Calculated properties

Crystal & Space group & Case & Theory & Remark & Result \\
\hline
GaAs (gallium arsenide) & F-43m, No. 216 & Ga-site Ni in the core of the 30° Ga-core Shockley partial, Burgers vector 1/6⟨112⟩, line along ⟨110⟩, glide plane (111), core structure: glide set, with its core atoms paired along the line, one defect per 16.0 Å of line & r2SCAN & this method missed its lab check in Si & defect–dislocation binding energy at EF = EV + 0.18 eV, positive for attraction 0.61 eV; defect–dislocation binding energy at EF = EV + 0.88 eV, positive for attraction 0.03 eV \\
Ta (tantalum) & Im-3m, No. 229 & silver replacing tantalum at the pure screw (1/2)⟨111⟩ dislocation, b = 1/2⟨111⟩, line direction ⟨111⟩, defect spacing of 8.5 Å along the line & RPBE on PBEsol geometries & the same calculation in r2SCAN missed its lab check; only the best place tried, as it's hardly bound or is repelled & segregation energy to the dislocation, sign chosen so that positive means attraction 0.02 eV \\
AlN (aluminum nitride) & P63mc, No. 186 & N_i at a pure-edge threading dislocation with b = 1/3⟨11-20⟩, Burgers vector 1/3⟨11-20⟩, line along [0001], glide plane (1-100), core structure: 4 ring, one defect per 10.0 Å of line & r2SCAN & this method missed its lab check in Si; may include the metastable core's own relaxation & defect–dislocation binding energy for q = -1, positive for attraction 5.35 eV; defect–dislocation binding energy for q = +1, positive for attraction 3.90 eV; defect–dislocation binding energy for q = 0, positive for attraction 4.62 eV \\
Zr (zirconium) & P63/mmc, No. 194 & interstitial nitrogen at the prism-plane ⟨a⟩-type edge dislocation, b = 1/3⟨11-20⟩, ξ ∥ [0001], gliding on (1-100), periodic images of the defect 10.2 Å apart along the line & PBEsol & the same calculation in r2SCAN missed its lab check in other metals & segregation energy to the dislocation, sign chosen so that positive means attraction 0.11 eV \\